crystal & symmetry & functional & total magnetic moment per atom [μB per atom] \\
\hline
Hf2WSi2 & P4/mbm & r²SCAN & 0.00 \\
ScGeSe3 & R-3 & r²SCAN+rVV10 & 0.00 \\